[r2SCAN] zirconium niobium iron boride (Zr2NbFe5B2) (P4/mbm, no. 127): optical reflectivity R at 450 nm = 58 %, optical reflectivity R at 550 nm = 58 %, optical reflectivity R at 633 nm = 57 %, optical reflectivity R at 650 nm = 56 %